SevenNet-l3i5 (machine-learned potential) run on TiMo2SiC4 in #156, ordered, space group P3m1, 30% unlike pairs finished: volume = 12.4 Å³ per atom